First-principles data

PdCu2In (No. 123), neutral Cu on the Pd site, 32 atoms per supercell by HSE06 -> electronic density of states near the Fermi level (within about 0.4 eV) 0.288 states/eV per atom
Y8PtGe3Te4 (No. 166), La substitutional on Y (next to 3 Ge and 3 Te), 1/16 substitution by PBEsol -> substitution energy 0.1 eV
Sc4InGeC2 (No. 187), neutral Sc on the Ge site, relative to the pure elements, supercell of 32 atoms by PET-OMAD-S (machine-learned potential) -> formation energy 1.6 eV
Sn2PN3 (No. 4) by r2SCAN -> average volume per atom 13 Å3/atom
YMnGe (P4/nmm) by r2SCAN (remark: doubtful) -> elastic tensor component C44 60.11 GPa, Voigt-Reuss-Hill Poisson ratio ν_VRH 0.201, isotropic aggregate V_P 5.354 km s⁻¹, shear sound speed (polycrystalline) 3.274 km s⁻¹, Debye temperature Θ_D from the average sound velocity 393.4 K
Ti4AlAsN2 (P-6m2), neutral Al-on-Ti antisite (site 1 of 2), 32-atom cell, from the pure elements by PBEsol -> formation energy 2.7 eV
Nb2W4Mo3 (No. 164), (10-10) face, 7.8-Å-thick slab by PET-OMAD-S (machine-learned potential) -> surface energy per unit area 3.3 J/m²
HfRh3Ge2 (No. 194), (10-10) face, 3.7-Å-thick slab by PET-MAD-S 1.6 (machine-learned potential) -> surface energy per unit area 1.9 J/m²
Sn5Pb3Se8 (No. 8) by rev-vdW-DF2 (remark: doubtful: the cell and its end members may not have kept one structure) -> mixing energy relative to SnSe and PbSe in the Pnma structure 13.35 meV per atom
TaNbMoMn (P4mm), (110) surface, 6.6 Å film by r2SCAN+rVV10 (remark: doubtful: the cells may be in different spin or electronic states, so their differences needn't come from the stated change) -> electron work function 4.7 eV
Rb2SrCdAs2 (No. 115) by PBEsol -> theoretical maximum bandgap in the neighbourhood of the Fermi energy 0.525 eV, theoretical ε(lowest unoccupied) − ε(highest occupied) 0.525 eV
Y2Zr2N3 (No. 2), neutral Zr on the Y site, relative to the pure elements, supercell of 35 atoms by r2SCAN -> formation energy 0.1 eV
PtNi5Al6 (No. 65), (010) face, 12.3-Å-thick slab by HISS -> theoretical E_gap 0.0 eV
Hf2TaMoGe2 (No. 26) by BEEF-vdW -> average volume per atom 18 Å3/atom
Zr3O2 (No. 167), (10-11) face, 13.8-Å-thick slab by LDA (remark: doubtful: it includes the strain energy of another functional's geometry) -> surface energy per unit area 2.0 J/m²
In2Al3P4Sb (No. 160) by HSE06 -> theoretical direct gap E_g,dir 1.268 eV
KLi2AsBr6 (No. 148) by PET-OMAD-S (machine-learned potential) -> G_VRH 7.20 GPa, VRH Young's modulus 18.24 GPa, elastic tensor component C11 31.92 GPa, elastic tensor component C12 9.80 GPa, elastic tensor component C13 5.70 GPa, elastic tensor component C33 17.42 GPa
La2Rh2Zn (No. 15), (001) face, 7.7-Å-thick slab by HISS -> electronic density of states near the Fermi level (within about 0.2 eV) 0.411 states/eV per atom
Ba2LaTi2O7 (No. 139) by LDA -> electronic density of states near the Fermi level (within about 0.4 eV) 0.299 states/eV per atom
VSb3Se8 (No. 166), 2D sheet, 1-layer slab by r2SCAN+D3(BJ) (remark: doubtful) -> spin polarization around the Fermi energy -1.31 %
V6Mo2Mn (No. 12) by MACE-MPA-0 (machine-learned potential) -> G_VRH 65.75 GPa, VRH Young's modulus 179.2 GPa, Voigt-Reuss-Hill Poisson ratio ν_VRH 0.363, isotropic aggregate V_P 6.386 km s⁻¹, shear sound speed (polycrystalline) 2.964 km s⁻¹, Debye temperature Θ_D from the average sound velocity 416.2 K
Ta2NbVN4 (P-6m2), (11-20) surface, 7.2 Å film by MS-B86bl (remark: doubtful) -> net magnetization 0.1 Bohr magnetons per atom
MgCo6AsP3 (No. 187), Ir substitutional on Co (4-fold site), 1/18 substitution by rev-vdW-DF2 -> electronic density of states near the Fermi level (within about 0.4 eV) 0.625 states/eV per atom
Cd5OS4 (No. 119), (100) face, 8.1-Å-thick slab by r2SCAN (remark: doubtful: the cells may differ in a second way, such as a distortion that only some of them made, so their differences needn't come from the stated change) -> surface energy per unit area 0.5 J/m²